PET-OMat-S (machine-learned potential) predicts that AlGaSrTe4 (P4/nbm, tetragonal) has an elastic modulus C44 of 13.89 GPa, a Poisson's ratio (Hill) of 0.251, an aggregate compressional wave velocity V_P of 2.844 km s⁻¹, a transverse sound velocity v_t of the polycrystalline aggregate of 1.641 km s⁻¹ and a Debye temperature (elastic) of 167.1 K.

PET-OMAD-S (machine-learned potential) predicts that NaNbSe2 (P63/mmc, hexagonal) has an elastic modulus C44 of 36.31 GPa, a Poisson's ratio (Hill) of 0.249, an aggregate compressional wave velocity V_P of 4.521 km s⁻¹, a transverse sound velocity v_t of the polycrystalline aggregate of 2.613 km s⁻¹ and a Debye temperature (elastic) of 318.1 K.

PET-MAD-S 1.6 (machine-learned potential) predicts that AsCl5Cs2 (I4mm, tetragonal) has an elastic modulus C44 of 7.81 GPa, a Poisson's ratio (Hill) of 0.265, an aggregate compressional wave velocity V_P of 2.488 km s⁻¹, a transverse sound velocity v_t of the polycrystalline aggregate of 1.408 km s⁻¹ and a Debye temperature (elastic) of 143.0 K.

PET-OMat-S (machine-learned potential) predicts that Al2TaW3 (P4/mmm, tetragonal) has an elastic modulus C44 of 73.09 GPa, a Poisson's ratio (Hill) of 0.341, an aggregate compressional wave velocity V_P of 4.700 km s⁻¹, a transverse sound velocity v_t of the polycrystalline aggregate of 2.310 km s⁻¹ and a Debye temperature (elastic) of 305.9 K.

MACE-MPA-0 (machine-learned potential) gives C4Cr2SiZr (P3m1, trigonal) an elastic modulus C44 of 56.73 GPa and a Poisson's ratio (Hill) of 0.323.

SevenNet-l3i5 (machine-learned potential) gives Cu2MgGeSe4 (I-4) an elastic modulus C44 of 25.14 GPa, a Poisson's ratio (Hill) of 0.356, an aggregate compressional wave velocity V_P of 4.139 km s⁻¹, a transverse sound velocity v_t of the polycrystalline aggregate of 1.960 km s⁻¹ and a Debye temperature (elastic) of 229.6 K.

rVV10 predicts that AuLuSTe (R-3m, rhombohedral) has an elastic modulus C44 of 4.18 GPa and a Poisson's ratio (Hill) of 0.426.

PET-OMAD-S (machine-learned potential) predicts that Al3B8Sc (P6/mmm, hexagonal) has an elastic modulus C44 of 49.80 GPa, a maximum zone-centre phonon frequency ω_max of the modelled cell of 943.2 1/cm, an excess enthalpy over a mechanical mixture of P6/mmm ScB2 and P6/mmm AlB2 of -21.19 meV/atom, a Poisson's ratio (Hill) of 0.227, an aggregate compressional wave velocity V_P of 10.09 km s⁻¹ and a transverse sound velocity v_t of the polycrystalline aggregate of 5.996 km s⁻¹.

MACE-MPA-0 (machine-learned potential) predicts that Ca3Mg2Cu2P4 (P-3m1) has an elastic modulus C44 of 45.22 GPa, a Poisson's ratio (Hill) of 0.229, an aggregate compressional wave velocity V_P of 6.320 km s⁻¹, a transverse sound velocity v_t of the polycrystalline aggregate of 3.748 km s⁻¹ and a Debye temperature (elastic) of 457.1 K.

PET-OMAD-S (machine-learned potential) predicts that AgPd2V (P4/mmm, tetragonal) has an elastic modulus C44 of 82.78 GPa, a Poisson's ratio (Hill) of 0.329, an aggregate compressional wave velocity V_P of 4.918 km s⁻¹, a transverse sound velocity v_t of the polycrystalline aggregate of 2.481 km s⁻¹ and a Debye temperature (elastic) of 338.8 K.

PET-OMAD-S+D3(BJ) (machine-learned potential) gives GeGaAsTe (P3m1) (remark: doubtful: it relaxed to a cell whose proportions differ from the given one's by over 8%) an elastic modulus C44 of 27.98 GPa and a Poisson's ratio (Hill) of 0.258.

PET-OMAD-S (machine-learned potential) gives Ag2Au2InSb (P-4m2, tetragonal) an elastic modulus C44 of 10.48 GPa, a Poisson's ratio (Hill) of 0.458, an aggregate compressional wave velocity V_P of 2.982 km s⁻¹, a transverse sound velocity v_t of the polycrystalline aggregate of 0.835 km s⁻¹ and a Debye temperature (elastic) of 101.5 K.